Simulation summary

Within LAK, RbMg4LaAs4 [P2/m] is found to have a mean electron effective mass of 0.48 electron masses.